Computed values

| Crystal | Symmetry | Case | Theory | Remark | Result |
|---|---|---|---|---|---|
| gaseous RhCp(py) | - | name: (cyclopentadienyl)(pyridine)rhodium | B2GP-PLYP-D3(BJ)//ωB97X-D3(BJ) | not checked against measurements; lacks the spin-orbit correction | anion vertical detachment energy (the anion is rearranged) 1.92 eV |
| gas-phase DEA reaction SiH$_{2}$(NH$_{2}$)$_{2}$ + e⁻ → SiH(NH$_{2}$)$_{2}$⁻ + H | - | - | B2GP-PLYP-D3(BJ)//ωB97X-D3(BJ) | not checked against measurements | thermochemical threshold energy at 0 K 3.18 eV |
| amorphous WO3 with 4.1 OH per nm² (a model of tungsten's native oxide) | - | reaction O-H* + hexyne → O-(hexyne·H)* (hexyne = 3-hexyne), 1.46 nm² cell, gas at 10 Pa | transition-state theory on HSE06-D3(BJ)//r2SCAN+rVV10 | r2SCAN+rVV10 missed its lab check on sticking probabilities; one patch of a glass that a learned potential made; the product can fall back, so it assumes a further step that takes 1 s | log10 of the net rate per site in s⁻¹, ignoring competing reactions (150 °C) -1.7; log10 of the net rate per site in s⁻¹, ignoring competing reactions (250 °C) -1.5; log10 of the net rate per site in s⁻¹, ignoring competing reactions (350 °C) -1.3; log10 of the net rate per site in s⁻¹, ignoring competing reactions (450 °C) -2.2 |
| aqueous reaction HF + C3H12O2Si3 (SMILES O[Si]1(O)C[SiH2]C[SiH2]C1) → SiF(OH)2(CH2SiH2CH2SiH2CH3) | - | undissociated solutes at 1 mol L⁻¹ in pure water, no explicit solvent molecules | r2SCAN-D4/SMD//B3LYP-D4 | checked against only a few measurements; the continuum hydrates HF too weakly | Gibbs energy of reaction at 25 °C -115.4 kJ/mol |
| gas-phase dissociative electron attachment e⁻ + Sn(CH2Ph)Cl3 → SnCl3 + CH2Ph⁻ | - | - | PBE0-D3(BJ)//ωB97X-D3(BJ) | not checked against measurements | thermochemical threshold energy at 0 K 1.48 eV |
| a-HfO$_{2}$ with a surface OH coverage of 6.7 per nm² | - | reaction O-[C4H12NSi]* + Hf(MeCp)2Me(OMe) → O-Hf(MeCp)2(OMe)* + [C4H12NSi]Me (Hf(MeCp)2Me(OMe) = methoxo(methyl)bis(methylcyclopentadienyl)hafnium) at a full inhibitor layer of bis(dimethylamino)dimethylsilane (bound by SiMe2(NMe2)2 + H* → SiC4H12N* + C2H7N; 1.7 per nm²), lateral cell area 1.19 nm², under 10 Pa of gas | transition-state theory on rev-vdW-DF2//r2SCAN+rVV10 | not checked against measurements; from a constrained structure, not a true saddle; one patch of a glass that a learned potential made; other bonds change too; the final products' energy is unknown; with estimated vibrations | log10 of the net rate per site in s⁻¹, ignoring competing reactions (150 °C) -44.4; log10 of the net rate per site in s⁻¹, ignoring competing reactions (250 °C) -36.7; log10 of the net rate per site in s⁻¹, ignoring competing reactions (350 °C) -31.4 |
| O-site N dopant in amorphous InGaZnO (In/Ga/Zn = 2/3/1) | - | threefold O site in the pristine host with Ga at 1.83 Å and In at 2.01 and 2.33 Å, E$_{F}$ = E$_{C}$, ½N$_{2}$ and ½O$_{2}$ as references | HSE06 (relaxed in HSE06) | a learned potential made the glass; not checked against measurements, and a related check on crystals missed; one site in one model | formation energy (charge +1) 5.80 eV; formation energy (charge 0) 4.50 eV; formation energy (charge -1) 3.45 eV |
| gaseous Ta(NH2)5 | - | name: pentaamidotantalum | ωB97M-V//ωB97X-D3(BJ) | - | Ta 5d share of the extra electron's orbital in the relaxed anion 81 %; H 1s share of the extra electron's orbital in the relaxed anion 14 %; share of the extra electron's orbital in the relaxed anion that lies outside the free atoms' occupied shells 5 %; root-mean-square radius of the extra electron's orbital in the relaxed anion 1.6 Å |
| amorphous In-Ga oxide (In:Ga = 1:2) | - | In atom (bonded to 5 O at 2.06 to 2.34 Å), defect-free, quenched sample 1 | r2SCAN with semicore states | such values missed their lab check, which had only other elements; a learned potential made the glass | quadrupole coupling C_Q of ¹¹⁵In -193 MHz |
| a-In–Ga–Zn–O with cation ratio In:Ga:Zn = 4:2:3 | - | O atom (bonded to 2 In and 1 Ga; 3.89 Å from the defect) at an O vacancy (charge +2; the missing O was bonded to 1 In, 1 Ga and 2 Zn; nearest metals Zn at 2.1 Å, In at 2.5 Å, Ga at 2.6 Å, Zn at 2.7 Å and Zn at 3.5 Å) | HSE06 on r2SCAN geometries | such values missed their lab check; a learned potential made the glass; includes a lasting rearrangement of the glass | quadrupole coupling C_Q of ¹⁷O 4.29 MHz |
| wurtzite AlN with 8.33% Y on the cation sublattice | - | (0001) film, -2% biaxial strain, one Al$_{44}$Y$_{4}$N$_{48}$ SQS | PBEsol | the same calculation in r2SCAN+rVV10 missed its lab check | optical permittivity perpendicular to c 4.82; optical permittivity along c 5.05 |
| the gas-phase dissociative electron attachment e⁻ + Ru(Me-amd) → Ru⁻ + Me-amd | - | Me-amd: N,N'-dimethylacetamidinato | CCSD(T)//ωB97X-D3(BJ) | not checked against measurements; a ground state's spin is unsure; an atom's spin-orbit lowering may be too small | thermochemical threshold energy at 0 K 1.87 eV |
| Mo(110), with half a layer of O in threefold hollows (2×1) | - | O atom (bonded to C, and to 2 Mo of the surface) of intact adsorbed MeCHO, coverage 0.89 per nm² | RPBE ΔSCF on r2SCAN+rVV10 geometries | not checked against measurements | core-level O 1s binding-energy shift (relative to O bonded to C in gaseous MeCHO, after adding the adsorbate-free surface's work function) -2.34 eV |
| bare monoclinic ZrO2(-111) | - | surface O atom (bonded to H and 2 Zr; 0.1 Å above the adsorbate-free surface's top heavy atom) beside reacted HCl (split into Cl (on Zr) and H (on O)), coverage 0.75 per nm² | r2SCAN on r2SCAN+rVV10 geometries | other products may be lower | Bader charge of O (ground state) -1.31 e; Bader charge of O (with the core hole, counting its charge) -0.84 e |
| gas-phase reaction Hf(SH)4 → Hf(SH)3 + SH | - | - | ωB97M-V//PBE0-D3(BJ) | not checked against measurements | bond dissociation enthalpy at 298 K 397.3 kJ/mol; Gibbs energy of reaction at 298 K and 1 bar 347 kJ/mol; Gibbs energy of reaction at 500 K and 1 bar 313 kJ/mol; Gibbs energy of reaction at 700 K and 1 bar 278 kJ/mol |
| gas-phase reaction SiHMe(OEt)2 + NH3 → SiMe(NH2)(OEt)2 + H2 | - | - | ωB97M(2)//PBE0-D3(BJ) | - | reaction enthalpy at 298 K -60.6 kJ/mol |
| aluminum nitride (AlN) | - | point defect Be$_\text{Al}$, lowest-energy structure taken separately for each charge | r2SCAN | not checked against measurements | transition level above valence band (0/-1) 0.53 eV; pressure coefficient of the transition level's height above the valence band (0/-1) -12 meV/GPa; pressure coefficient of the transition level's depth below the conduction band (0/-1) 54 meV/GPa |
| a-InGaZnO$_{4}$ with a surface OH coverage of 6.9 per nm² | - | reaction O-[C3H9Si]* + Hf(NMe2)4 → O-Hf(NMe2)3* + [C3H9Si]NMe2 (Hf(NMe2)4 = tetrakis(dimethylamido)hafnium) at a full inhibitor layer of (dimethylamino)trimethylsilane (bound by SiMe3(NMe2) + H* → SiC3H9* + C2H7N; 3.4 per nm²), less one molecule per cell,, A = 1.16 nm² per cell | r2SCAN+rVV10 | one patch of a glass that a learned potential made; the slab has a lower form | Bader charge of the reacting O atom at the transition state -1.41 e; Bader charge of the reacting Si atom at the transition state 3.01 e; Bader charge of the reacting Hf atom at the transition state 2.48 e; Bader charge of the reacting N atom at the transition state -1.42 e |
| Ge dangling bond with three Ge back-bonds in the near-interface region of Ge(001) covered by GeO$_{2}$ | - | 1.5 Å into the Ge from interface 2, total charge +1, reaction: Ge-H + H in a bond of the channel → bare Ge + H2 | HISS | one path at one site in one model; the reactants have a lower arrangement; not checked against measurements | forward barrier 0.91 eV; reaction energy (final less initial state) 0.15 eV |
| gaseous [Al(nPr)3]2 | - | - | PBE0-D3(BJ) | - | dipole moment 0.13 D; HOMO energy -6.73 eV; theoretical HOMO-LUMO gap 6.42 eV; zero-point energy 1476.1 kJ/mol; standard entropy at 298 K 812 J/(mol K); harmonic wavenumber of the strongest infrared band 3110 cm-1 |
| one Au atom on free-standing monolayer 1H-MoS2 with a vacancy of one Mo and three of its S neighbours (cut from the upper face) | - | - | r2SCAN+rVV10 | not checked against measurements; a trap on the path costs more to leave; from below, a trap on the path costs more to leave; leaving the opening costs more | barrier to pass through the sheet from where it lands (from above) 0.28 eV; barrier to pass through the sheet from where it lands (from below) 0.20 eV |
| amorphous HfSiO4 | - | reaction Si-O + H2 → Si-H + H-O of one molecule with one Si-O bond, at one 1.59 Å bond picked for a low transition state, with the attacked Si bonded to 4 O, and the leaving O to 1 Si and 1 Hf at an angle of 103° to the bond | r2SCAN+rVV10 | not checked against measurements; a learned potential made the glass; the search is unsure in glasses with a metal | energy of the molecule beside the bond before it reacts (relative to the free gas and the empty glass) 0.02 eV |
| gas-phase dissociative electron attachment e⁻ + HfI(NMe2)2 → HfI(NMe2)⁻ + NMe2 | - | - | B2GP-PLYP-D3(BJ)//ωB97X-D3(BJ) | not checked against measurements | thermochemical threshold energy at 0 K 3.26 eV |
| ZnTe | F-43m | Sn on Zn's site, with the pure elements as reservoirs | r2SCAN+rVV10 with HSE06 band edges | not checked against measurements | formation energy with Fermi level in mid gap 2.02 eV; most stable charge with Fermi level in mid gap 0.00 e |